Relaxed structures from a DFT study of interstitial H near the interface of amorphous HfO2 on monolayer WSe2

They can include metastable forms and reference structures, such as a clean host or a free molecule. Learned potentials proposed many of the starting structures, and made any amorphous part.

A periodic cell (H9Hf50O104Se32W16, charge -1), relaxed in HSE06+D3(BJ):
211
Lattice="13.1978 0 0 0 11.4296 0 0 0 20.1295" pbc="T T T"
Se 1.867 0.599 1.645
Se 5.166 0.634 1.641
Se 8.504 0.601 1.581
Se 11.796 0.608 1.62
Se 3.502 3.443 1.646
Se 0.232 3.458 1.609
Se 6.815 3.469 1.589
Se 10.16 3.461 1.572
Se 1.868 6.327 1.63
Se 5.142 6.317 1.623
Se 8.435 6.313 1.598
Se 11.779 6.32 1.58
Se 0.234 9.181 1.616
Se 3.495 9.215 1.646
Se 6.845 9.2 1.615
Se 10.143 9.177 1.6
W 8.5 2.514 3.213
W 10.121 5.37 3.219
W 8.485 8.223 3.244
W 5.167 8.251 3.244
W 1.861 2.502 3.294
W 5.182 2.533 3.279
W 11.777 2.513 3.264
W 0.209 5.367 3.261
W 3.499 5.358 3.276
W 6.816 5.365 3.258
W 1.872 8.231 3.286
W 11.779 8.215 3.252
W 0.225 11.076 3.293
W 3.523 11.095 3.302
W 6.852 11.106 3.252
W 10.139 11.086 3.256
Se 5.217 0.631 4.932
Se 8.498 0.629 4.897
Se 11.769 0.612 4.929
Se 0.204 3.475 4.926
Se 3.511 3.459 4.934
Se 6.883 3.46 4.874
Se 10.116 3.478 4.886
Se 1.845 6.315 4.921
Se 5.166 6.338 4.872
Se 8.48 6.313 4.886
Se 11.75 6.313 4.905
Se 0.211 9.164 4.934
Se 3.535 9.177 4.935
Se 6.836 9.189 4.893
Se 10.131 9.174 4.905
Se 1.869 0.601 4.952
H 5.843 6.711 7.065
H 2.866 5.716 7.194
O 5.462 3.45 7.282
H 8.55 7.044 7.34
H 0.449 0.348 7.549
O 3.582 6.108 7.704
O 0.215 10.849 7.697
O 1.016 2.082 7.768
O 11.008 2.572 7.792
O 6.183 6.352 7.893
O 8.475 7.728 8.014
Hf 6.009 1.761 8.118
O 2.894 9.398 8.2
O 4.086 0.977 8.293
O 8.015 1.389 8.451
O 13.152 5.032 8.504
O 1.116 7.677 8.549
Hf 12.746 3.148 8.601
Hf 5.056 4.744 8.736
O 12.008 8.639 8.915
O 6.089 11.174 8.957
Hf 2.46 1.909 9.094
O 3.244 3.815 9.143
O 10.753 6.393 9.051
Hf 3.062 7.539 9.127
Hf 0.727 9.651 9.111
Hf 9.979 2.068 9.325
Hf 10.085 8.253 9.334
O 5.079 8.548 9.34
Hf 4.135 10.498 9.302
Hf 6.899 7.512 9.494
O 8.831 3.782 9.624
Hf 12.816 6.689 9.569
O 5.887 2.948 9.714
O 9.925 11.284 9.68
O 2.172 11.414 9.819
O 8.197 9.225 9.858
Hf 7.868 11.256 9.884
O 11.894 1.365 10.118
O 0.925 2.956 10.213
O 6.559 5.527 10.184
O 4.149 6.063 10.224
O 11.349 3.642 10.325
Hf 9.997 5.199 10.63
O 1.712 6.243 10.603
O 2.333 9.04 10.615
O 8.892 7.06 10.752
O 13.123 10.585 10.908
Hf 7.372 3.349 11.047
Hf 2.448 4.37 11.008
O 8.416 1.474 11.082
O 3.253 2.142 11.12
O 0.007 8.028 11.194
O 10.573 9.035 11.223
Hf 11.245 11.174 11.246
O 11.657 6.076 11.402
O 4.351 10.776 11.361
O 6.473 7.871 11.584
O 7.136 10.52 11.696
Hf 12.726 2.668 11.763
Hf 5.309 6.096 11.917
Hf 1.752 10.982 11.854
O 8.927 4.352 12.145
Hf 1.806 7.738 12.137
Hf 8.541 8.795 12.092
O 6.342 1.94 12.327
Hf 4.436 1.307 12.44
O 0.966 4.211 12.386
O 3.854 4.694 12.388
O 11.256 1.34 12.542
O 6.431 4.484 12.527
O 3.912 7.816 12.462
O 0.787 1.227 12.649
Hf 5.366 9.386 12.614
Hf 11.793 7.656 12.677
O 9.422 10.672 12.904
Hf 7.695 0.543 13.146
O 1.465 9.47 13.167
O 11.85 3.725 13.295
O 2.992 0.193 13.353
O 0.519 7.029 13.546
O 9.836 8.088 13.533
O 5.643 11.308 13.609
O 7.243 8.95 13.72
O 8.654 2.259 13.806
O 12.067 9.452 13.761
O 3.727 2.492 13.994
Hf 7.915 4.233 13.972
Hf 0.083 5.035 14.119
O 5.322 6.328 14.082
Hf 10.63 2.409 14.194
O 8.058 6.229 14.164
O 11.5 6.206 14.167
Hf 4.322 4.377 14.436
Hf 1.902 1.541 14.477
O 2.766 5.64 14.578
O 4.906 9.023 14.621
O 0.696 3.1 14.835
Hf 10.377 9.979 14.771
O 10.723 0.569 15.002
O 7.672 0.073 15.132
O 6.273 3.89 15.075
Hf 6.738 7.567 15.137
O 9.665 4.276 15.164
Hf 9.818 6.511 15.221
Hf 0.453 9.339 15.156
Hf 3.616 7.324 15.255
O 1.251 11.267 15.452
Hf 5.632 10.792 15.568
O 2.309 8.718 15.779
O 10.281 8.335 16.003
O 11.517 2.622 16.089
O 0.009 5.147 16.124
O 12.04 10.166 16.217
O 5.286 7.144 16.442
O 2.316 2.093 16.482
O 4.247 3.995 16.536
O 8.053 6.951 16.507
O 0.092 7.807 16.563
O 6.659 9.436 16.635
O 6.053 1.16 16.706
O 8.11 2.856 16.831
O 9.617 10.725 16.823
O 4.025 11.116 16.819
Hf 0.247 3.232 16.918
Hf 11.441 0.604 16.992
Hf 8.235 0.801 17.021
Hf 6.195 3.405 17.076
O 10.27 5.851 17.138
O 3.051 6.575 17.053
Hf 10.121 3.743 17.264
Hf 1.935 0.149 17.414
O 0.091 1.189 17.586
Hf 12.443 6.22 17.789
Hf 1.786 7.979 17.81
O 9.962 1.663 17.882
Hf 10.581 9.087 17.876
Hf 3.214 3.125 18.094
O 11.935 4.146 18.13
O 6.46 5.115 18.075
Hf 4.788 6.433 18.235
O 1.434 9.92 18.265
O 1.422 3.734 18.405
Hf 8.234 6.434 18.446
Hf 5.042 0.527 18.455
O 7.296 0.03 18.609
O 8.797 8.579 18.648
Hf 6.935 9.407 18.61
O 5.218 2.591 18.681
O 11.604 7.749 18.735
O 3.096 1.144 18.808
O 0.864 6.582 18.827
O 11.452 10.766 18.767
O 8.919 4.421 18.863
O 6.465 7.464 18.992
O 3.659 8.02 18.983
H 12.337 10.608 19.114
O 3.619 4.969 19.159
H 2.706 5.302 19.238
H 4.111 8.866 19.221
O 5.165 10.128 19.232
H 8.288 3.817 19.256
H 9.643 6.567 19.652

A periodic cell (H9Hf50O104Se32W16, charge -1), relaxed in HSE06+D3(BJ):
211
Lattice="13.1978 0 0 0 11.4296 0 0 0 20.1295" pbc="T T T"
Se 5.389 0.803 1.639
Se 8.739 0.791 1.585
Se 12.034 0.788 1.632
Se 0.477 3.64 1.631
Se 3.722 3.611 1.647
Se 7.048 3.633 1.582
Se 10.408 3.647 1.589
Se 2.086 6.512 1.637
Se 5.359 6.499 1.596
Se 8.727 6.518 1.577
Se 12.031 6.549 1.641
Se 3.714 9.394 1.637
Se 7.087 9.378 1.596
Se 10.397 9.369 1.627
Se 2.088 0.782 1.666
Se 0.452 9.366 1.654
W 8.729 2.704 3.227
W 7.062 5.553 3.207
W 10.378 5.558 3.237
W 5.402 8.435 3.222
W 8.723 8.421 3.246
W 7.086 11.283 3.246
W 2.096 2.678 3.321
W 5.411 2.716 3.274
W 12.018 2.698 3.276
W 3.729 5.537 3.263
W 0.439 5.551 3.28
W 2.105 8.416 3.297
W 12.01 8.421 3.324
W 0.458 11.261 3.32
W 3.751 11.27 3.308
W 10.367 11.278 3.273
Se 5.409 6.519 4.835
Se 5.449 0.812 4.926
Se 8.718 0.818 4.904
Se 11.996 0.803 4.945
Se 3.748 3.652 4.929
Se 7.098 3.674 4.871
Se 10.352 3.664 4.901
Se 2.088 6.498 4.918
Se 8.705 6.495 4.863
Se 3.782 9.351 4.935
Se 7.061 9.368 4.885
Se 10.338 9.377 4.942
Se 2.109 0.777 4.978
Se 0.441 3.658 4.951
Se 11.99 6.495 4.95
Se 0.469 9.354 4.972
H 5.825 6.58 7.037
H 2.806 5.651 7.165
O 5.436 3.419 7.262
H 8.438 7.002 7.31
H 0.325 0.326 7.552
O 3.511 6.038 7.691
O 0.079 10.833 7.713
O 0.92 2.076 7.77
O 10.958 2.444 7.83
O 6.125 6.243 7.89
O 8.345 7.687 7.98
Hf 5.941 1.696 8.059
O 3.988 0.952 8.244
O 2.775 9.364 8.158
O 7.945 1.3 8.415
O 13.054 5.005 8.491
O 1.011 7.625 8.548
Hf 12.651 3.135 8.626
Hf 4.969 4.668 8.743
O 11.895 8.591 8.894
O 5.991 11.133 8.908
O 10.629 6.355 8.993
Hf 2.373 1.872 9.074
Hf 2.982 7.507 9.081
Hf 0.622 9.607 9.093
O 3.136 3.794 9.189
Hf 4.043 10.462 9.241
Hf 9.956 8.216 9.294
O 5 8.56 9.251
Hf 9.886 1.961 9.351
Hf 12.677 6.664 9.538
Hf 6.766 7.439 9.469
O 8.742 3.684 9.588
O 5.777 2.843 9.683
O 9.831 11.146 9.712
O 8.062 9.149 9.826
Hf 7.771 11.181 9.847
O 2.068 11.372 9.772
O 4.214 6.188 10.137
O 0.78 2.853 10.242
O 6.496 5.37 10.195
O 11.679 1.279 10.312
O 11.258 3.587 10.322
Hf 9.875 5.141 10.563
O 1.708 6.179 10.602
O 2.231 8.992 10.588
O 8.757 6.992 10.695
O 13.024 10.525 10.9
O 8.337 1.401 11.044
Hf 7.254 3.294 11.005
O 3.118 2.074 11.113
Hf 2.255 4.266 11.051
O 13.1 7.942 11.175
O 10.452 8.924 11.204
O 4.246 10.731 11.31
O 11.515 6.031 11.351
Hf 11.124 11.031 11.351
O 6.351 7.803 11.547
O 7.032 10.456 11.657
Hf 12.57 2.57 11.83
Hf 1.668 10.946 11.802
Hf 5.216 6.028 11.886
O 8.786 4.339 12.083
Hf 1.699 7.678 12.109
Hf 8.43 8.706 12.055
O 6.24 1.848 12.248
O 3.72 4.675 12.335
Hf 4.347 1.235 12.393
O 0.791 4.164 12.411
O 6.273 4.375 12.535
O 3.791 7.778 12.47
Hf 5.244 9.335 12.581
O 0.723 1.181 12.658
Hf 11.669 7.58 12.665
O 11.234 1.137 12.778
O 9.334 10.608 12.88
Hf 7.583 0.469 13.093
O 1.348 9.443 13.114
O 2.908 0.131 13.323
O 11.71 3.634 13.337
O 0.418 6.951 13.537
O 9.69 7.996 13.511
O 11.902 9.419 13.634
O 5.533 11.251 13.58
O 8.5 2.209 13.709
O 7.114 8.897 13.653
Hf 7.822 4.169 13.916
O 3.659 2.44 13.956
O 5.222 6.27 14.034
O 11.386 6.125 14.139
Hf 13.139 4.986 14.187
O 7.952 6.153 14.158
Hf 10.462 2.322 14.251
Hf 1.851 1.503 14.439
Hf 4.279 4.322 14.393
O 2.7 5.538 14.606
O 4.804 8.972 14.607
O 0.612 3.054 14.809
Hf 10.243 9.993 14.788
Hf 0.346 9.463 15.039
O 6.214 3.819 15.061
O 9.589 4.171 15.095
Hf 6.628 7.533 15.062
O 7.559 11.328 15.062
Hf 9.719 6.422 15.198
Hf 3.501 7.26 15.22
O 9.981 0.628 15.329
O 1.302 11.251 15.474
Hf 5.557 10.725 15.552
O 2.118 8.621 15.678
O 11.96 10.584 15.747
O 10.387 8.25 15.905
O 11.456 2.45 16.057
O 13.044 5.094 16.231
O 5.202 7.081 16.371
O 7.98 7.067 16.425
O 2.208 2.116 16.495
O 4.203 3.934 16.506
O 6.62 9.389 16.602
O 6.04 1.108 16.662
O 8.084 2.772 16.813
Hf 0.178 3.09 16.844
O 13.025 8.412 16.785
Hf 8.284 0.703 16.86
O 3.993 11.083 16.858
Hf 11.348 0.499 17.145
Hf 6.171 3.365 17.055
O 9.893 5.681 17.119
O 2.964 6.641 17.054
O 9.653 10.443 17.064
Hf 10.012 3.611 17.284
Hf 1.945 0.182 17.451
O 0.045 1.118 17.631
Hf 1.697 8.127 17.748
Hf 10.868 8.715 17.798
O 6.462 5.148 17.938
O 9.883 1.573 17.98
Hf 3.155 3.184 18.076
O 11.805 3.791 18.135
Hf 4.736 6.531 18.204
O 1.324 3.897 18.28
Hf 8.186 6.359 18.261
Hf 5.092 0.513 18.435
Hf 12.672 5.691 18.375
O 1.493 10.014 18.433
O 7.365 0.01 18.517
Hf 7.129 9.399 18.532
O 5.194 2.606 18.649
O 11.787 10.4 18.612
O 8.942 8.284 18.656
O 3.112 1.205 18.79
O 11.418 7.134 18.767
H 12.739 10.32 18.803
O 1.022 6.739 18.92
O 6.476 7.486 18.889
O 3.676 8.159 18.867
O 8.925 4.46 18.976
O 3.597 5.025 19.119
H 4.186 8.97 19.12
H 2.705 5.417 19.198
O 5.338 10.119 19.198
H 8.415 3.91 19.577
H 12.575 4.986 20.098

A periodic cell (H17Hf100O208Se64W32, charge +1), relaxed in HSE06+D3(BJ):
421
Lattice="13.1978 11.4296 0 -13.1978 11.4296 0 0 0 20.1295" pbc="T T T"
Se 8.653 12.113 1.55
Se 6.969 14.965 1.542
Se -4.574 17.841 1.539
Se -2.881 3.529 1.562
Se 0.381 3.531 1.606
Se 3.642 3.508 1.635
Se -4.561 6.418 1.552
Se -1.249 6.39 1.59
Se 2.011 6.397 1.623
Se 5.264 6.383 1.584
Se -9.56 9.3 1.63
Se -6.208 9.285 1.59
Se -2.895 9.267 1.587
Se 0.379 9.252 1.607
Se 3.627 9.287 1.624
Se 6.98 9.278 1.568
Se 10.298 9.268 1.575
Se -11.188 12.103 1.643
Se -7.894 12.135 1.631
Se -4.554 12.106 1.565
Se -1.257 12.105 1.596
Se 2.004 12.098 1.626
Se 5.302 12.134 1.603
Se 11.95 12.118 1.604
Se 3.637 14.932 1.62
Se -6.239 14.955 1.556
Se -2.892 14.953 1.557
Se 0.375 14.955 1.591
Se -1.258 17.825 1.564
Se 2.009 17.836 1.606
Se 5.286 17.835 1.578
Se 0.38 20.694 1.601
W -6.22 5.448 3.181
W -2.916 5.439 3.206
W -7.883 8.328 3.215
W -4.56 8.317 3.217
W -1.271 8.294 3.248
W 5.311 8.322 3.201
W 8.632 8.314 3.199
W -6.203 11.182 3.237
W -2.914 11.166 3.242
W 6.994 11.183 3.21
W 10.282 11.167 3.231
W -4.559 14.021 3.199
W -1.276 14.012 3.244
W 5.33 14.04 3.237
W 8.641 14.022 3.19
W -6.224 16.876 3.183
W -2.918 16.871 3.192
W 0.355 16.866 3.236
W 3.651 16.859 3.235
W -1.273 19.721 3.232
W -1.274 2.587 3.256
W 2.003 2.573 3.289
W 0.363 5.437 3.26
W 3.644 5.429 3.259
W 2.017 8.304 3.271
W 0.367 11.149 3.277
W -12.83 11.15 3.285
W -9.532 11.17 3.296
W 3.666 11.169 3.275
W -7.871 14.04 3.262
W 2.002 14 3.273
W 2.018 19.74 3.265
Se -4.576 6.392 4.836
Se 5.332 6.41 4.827
Se 6.979 9.264 4.848
Se -6.177 14.998 4.848
Se 7.016 14.991 4.837
Se -4.574 17.827 4.827
Se 5.328 17.832 4.821
Se 0.351 3.546 4.926
Se 3.657 3.535 4.919
Se -2.943 3.551 4.874
Se -1.297 6.387 4.901
Se 1.999 6.394 4.908
Se -9.513 9.243 4.919
Se 0.364 9.239 4.925
Se 3.693 9.25 4.9
Se -6.216 9.261 4.871
Se -2.924 9.256 4.895
Se 10.268 9.252 4.877
Se -7.835 12.141 4.921
Se -4.558 12.139 4.885
Se -1.284 12.118 4.914
Se 2.016 12.1 4.936
Se 5.365 12.14 4.895
Se 8.633 12.134 4.868
Se 11.906 12.114 4.916
Se -2.935 14.986 4.867
Se 0.35 14.978 4.907
Se 3.66 14.965 4.896
Se -1.298 17.816 4.883
Se 1.999 17.815 4.883
Se 0.358 20.662 4.919
Se -11.187 12.101 4.951
H -7.365 6.629 7.048
H 5.89 6.639 7.038
H 2.864 17.146 7.099
H 2.822 5.485 7.227
H -4.73 7.024 7.302
O -7.726 14.85 7.274
O 5.45 14.873 7.283
H -4.668 18.493 7.34
H -12.797 11.763 7.538
O 3.566 5.967 7.601
H 0.333 11.682 7.558
O 0.085 10.762 7.718
O 0.944 13.516 7.749
O 3.522 17.478 7.717
O 0.162 22.266 7.696
O 0.955 2.043 7.781
O -2.243 2.535 7.792
O -2.213 13.944 7.835
O -7.059 6.298 7.901
O 6.139 6.314 7.911
O 3.198 9.288 7.905
O -4.805 7.71 7.974
O 8.429 7.738 8.02
Hf -7.224 13.148 8.111
Hf 5.97 13.161 8.091
O -10.35 9.393 8.187
O 4.048 12.394 8.23
O -9.161 12.382 8.294
O -0.103 4.983 8.419
O 7.977 12.765 8.432
O 1.094 7.674 8.479
O -5.215 12.78 8.463
O -0.08 16.482 8.506
O 1.05 19.113 8.55
Hf -0.514 3.101 8.609
Hf -0.496 14.608 8.607
Hf 4.999 4.695 8.724
O -1.28 8.571 8.841
Hf 5.005 16.135 8.752
Hf 3.086 7.562 8.883
O -1.254 20.08 8.943
O -2.527 6.328 8.976
O -7.153 11.144 8.96
O 6.034 11.162 8.966
Hf 2.405 13.284 9.033
Hf -10.788 13.303 9.1
O -2.505 17.829 9.067
Hf 3.006 18.969 9.088
Hf 0.676 21.085 9.118
O 3.192 3.768 9.152
Hf 0.543 9.588 9.182
Hf 4.104 10.439 9.216
O 3.22 15.164 9.241
Hf -3.191 8.191 9.286
O -8.163 8.537 9.312
Hf -9.104 10.479 9.304
Hf 9.902 13.443 9.304
O 5.116 8.513 9.39
Hf -3.268 13.457 9.361
Hf -3.176 19.692 9.356
Hf -0.422 6.628 9.475
Hf -6.367 7.493 9.47
Hf 6.862 7.474 9.509
O 2.104 11.301 9.617
O -4.42 15.182 9.643
O 8.775 15.168 9.602
Hf -0.451 18.136 9.574
O 9.868 11.213 9.679
O -7.369 14.329 9.712
O 5.828 14.318 9.717
O -5.062 9.186 9.837
O -3.315 11.246 9.751
O -11.087 11.379 9.823
O 8.133 9.194 9.902
Hf -5.366 11.223 9.884
Hf 7.81 11.22 9.892
O -1.398 1.343 10.137
O 0.862 2.937 10.229
O 3.986 6.054 10.197
O 0.858 14.335 10.219
O -6.763 16.919 10.198
O 6.49 16.9 10.2
O 4.094 17.524 10.195
O -1.878 3.638 10.347
O -1.45 12.78 10.289
O -1.881 15.085 10.317
O 2.384 8.958 10.361
Hf -3.248 5.166 10.566
O 1.475 6.15 10.625
Hf -3.261 16.617 10.63
O 1.632 17.675 10.608
O 2.29 20.444 10.613
O -4.365 7.02 10.716
O -4.379 18.462 10.766
O -0.078 10.671 10.903
O -0.127 22.019 10.932
Hf 2.351 4.367 10.992
O -0.034 8.133 11.037
Hf 7.311 14.748 11.037
Hf -5.903 14.756 11.043
Hf 2.312 15.838 10.982
O -4.838 12.883 11.102
O 8.383 12.873 11.061
O 3.066 13.187 11.102
O -10.019 13.497 11.13
O -2.679 8.99 11.168
O -0.058 19.461 11.206
O -1.577 6.122 11.304
O 4.252 10.715 11.343
Hf 11.189 11.159 11.256
O -2.695 20.425 11.268
O -8.895 10.745 11.374
Hf -2.009 11.097 11.367
O -1.605 17.501 11.422
O -6.78 7.842 11.562
O 6.406 7.822 11.633
O -6.098 10.485 11.693
O 7.068 10.491 11.71
Hf 1.81 11.227 11.697
Hf -0.523 2.675 11.8
Hf -0.584 14.072 11.784
Hf 5.174 6.075 11.88
Hf 1.766 7.763 11.934
Hf -11.497 10.999 11.865
Hf 5.249 17.512 11.883
O -4.35 4.359 12.096
Hf -4.691 8.75 12.057
Hf 8.435 8.762 12.121
O -4.364 15.796 12.142
Hf 1.75 19.182 12.147
O -6.919 13.342 12.319
O 6.324 13.332 12.312
O 3.778 16.082 12.318
O 0.919 4.171 12.435
O 3.732 4.693 12.404
O 3.812 7.802 12.426
Hf -8.816 12.706 12.448
Hf 4.439 12.667 12.422
O 0.856 15.636 12.373
O -6.885 15.892 12.525
O 3.855 19.224 12.488
Hf -1.42 7.665 12.579
Hf -7.869 9.358 12.614
Hf 5.253 9.35 12.596
O 11.231 12.726 12.588
O 6.318 15.863 12.563
O 0.741 1.226 12.699
O -1.918 12.669 12.746
O 0.784 12.717 12.664
Hf -1.487 19.101 12.666
O 1.496 9.605 12.948
O 9.349 10.635 12.935
O -3.801 10.661 12.878
Hf -5.56 11.953 13.124
Hf 7.662 11.933 13.16
O 1.394 20.901 13.176
O -1.502 15.159 13.264
O -1.338 3.693 13.376
O 0.526 7.114 13.426
O -10.253 11.599 13.386
O 2.973 11.648 13.367
O -3.357 8.051 13.475
O -1.224 9.608 13.481
O 0.449 18.426 13.537
O -7.584 11.283 13.613
O 5.587 11.276 13.607
O -3.468 19.516 13.586
O -5.967 8.911 13.693
O 7.088 8.934 13.76
O -4.661 13.701 13.79
O 8.612 13.652 13.771
O -1.205 20.859 13.79
O 3.761 13.93 13.95
Hf 7.914 15.64 13.932
Hf -5.396 15.67 13.937
O -9.523 13.907 14.004
O 5.353 17.769 14.048
O -1.637 6.214 14.104
O 5.137 6.305 14.081
Hf -0.073 16.462 14.051
Hf -2.607 2.37 14.212
Hf 0.145 5.063 14.185
O -5.122 6.204 14.175
Hf -2.698 13.836 14.226
O -1.813 17.647 14.168
O -5.283 17.667 14.151
Hf 1.936 13.086 14.416
Hf 4.423 15.8 14.35
Hf 4.224 4.367 14.451
Hf -11.333 12.953 14.499
O 2.571 5.577 14.625
O -8.303 9 14.628
O 4.696 9.009 14.631
O 2.863 17.011 14.587
Hf 0.502 9.692 14.722
Hf -2.852 10.027 14.743
Hf 10.302 9.94 14.815
O 0.59 14.531 14.777
O 0.718 3.152 14.917
O -3.551 4.188 15.086
Hf -3.321 6.48 15.133
Hf 6.526 7.533 15.11
Hf -6.418 7.562 15.134
O -5.533 11.398 15.118
O 7.624 11.435 15.146
O 10.542 11.971 15.101
O -7.012 15.301 15.079
O 6.327 15.307 15.101
O -2.965 12.083 15.236
O -3.631 15.701 15.165
Hf -3.505 17.933 15.186
Hf 3.646 18.706 15.243
Hf 0.408 20.761 15.156
Hf 3.339 7.307 15.258
O 1.354 11.377 15.397
O -11.976 11.225 15.476
Hf -7.573 10.755 15.57
Hf 5.574 10.755 15.563
O 1.748 8.521 15.738
O -1.098 10.4 15.832
O 2.239 20.023 15.758
O -2.883 8.349 15.916
O -1.701 2.562 16.108
O -1.713 14.036 16.072
O -0.056 16.574 16.06
O -3.003 19.708 16.061
O -1.226 21.57 16.21
O -0.096 5.198 16.259
O -7.867 7.11 16.421
O 5.036 7.112 16.409
O 2.288 2.039 16.512
O 7.866 6.894 16.482
O -5.056 6.991 16.519
O 2.209 13.653 16.504
O 4.286 15.383 16.501
O 4.174 4 16.557
O -6.523 9.395 16.62
O 6.544 9.37 16.649
O 0.002 19.243 16.61
O 6.03 12.539 16.71
O -7.144 12.591 16.662
O -9.173 11.082 16.828
O 3.956 11.131 16.812
Hf 0.183 14.656 16.81
O 9.527 10.612 16.923
Hf -4.887 12.191 16.936
O 8.124 14.24 16.886
O -5.094 14.273 16.894
Hf 0.199 3.205 16.953
O -2.893 5.683 16.956
O -3.467 10.582 17.032
Hf 11.416 11.964 17.047
Hf 8.205 12.166 17.025
O 2.777 6.646 17.081
Hf -1.79 11.979 17.065
Hf -7.047 14.782 17.057
Hf 6.237 14.866 17.091
O -3.05 17.266 17.126
O 3.111 17.964 17.072
Hf -3.136 3.638 17.238
O -0.593 7.962 17.32
Hf -3.129 15.157 17.269
Hf -11.273 11.529 17.439
Hf 1.92 11.634 17.409
O 0.066 1.136 17.611
O 0.073 12.655 17.576
Hf -0.883 17.664 17.692
Hf -2.433 8.873 17.84
Hf 1.785 19.313 17.77
Hf 1.458 7.982 17.896
O 9.928 13.007 17.916
O -3.214 13.09 17.945
Hf -2.734 20.429 17.942
O -6.848 16.561 18.027
O 6.546 16.561 18.023
Hf 3.17 3.08 18.106
Hf -0.971 6.011 18.064
Hf 3.274 14.618 18.052
O -1.285 15.587 18.078
O -1.353 3.973 18.234
Hf 4.568 6.46 18.22
Hf 4.918 17.889 18.238
O 1.458 21.254 18.232
O 1.355 9.983 18.266
Hf -5.215 17.811 18.342
O 1.376 3.702 18.431
Hf -4.694 6.589 18.406
Hf -8.142 11.938 18.437
Hf 5.022 11.962 18.446
O 1.421 15.381 18.355
O -5.869 11.475 18.524
Hf -6.201 9.436 18.595
Hf 6.844 9.387 18.633
O -1.409 10.509 18.621
O 7.246 11.416 18.621
H 1.219 16.334 18.63
O 8.688 8.369 18.719
O -4.341 8.643 18.696
O -8.014 14.008 18.667
O 5.198 14.036 18.652
O 0.807 17.826 18.725
H -0.451 10.379 18.761
O 11.415 10.653 18.791
O -10.103 12.526 18.817
O 3.072 12.649 18.765
O -1.771 19.028 18.817
O -4.136 4.582 18.909
O -2.543 7.081 18.888
O 6.285 7.446 18.938
O -4.273 16 18.921
O 0.685 6.558 19.015
O -6.59 7.461 18.957
O 3.43 8.03 18.981
O 3.672 19.417 18.979
O 3.518 4.957 19.156
H -9.119 8.841 19.245
H 3.888 8.864 19.221
O -7.977 10.131 19.236
O 5.085 10.111 19.189
O 3.788 16.375 19.172
H -0.914 21.929 19.177
H 2.591 5.232 19.28
H 8.449 15.502 19.445
H -4.752 15.401 19.503
H 3.03 16.785 19.608
